Calculations on Sc₃RuIr₂P₃ (Amm2) with PET-OMat-S (machine-learned potential) yield a compression modulus of 172 GPa.
With MACE-MPA-0 (machine-learned potential), we obtain for HfNb₂MnP₂ (Pmn2₁) a compression modulus of 157 GPa.